Computed values

TiGe3N4O2 [#1]
functional: r2SCAN+D3(BJ)
remark: doubtful: it includes the strain energy of another functional's geometry
Ge2N2O–Ti2N2O mixing energy (Cmc21 endmembers as reference): 27.27 meV atom⁻¹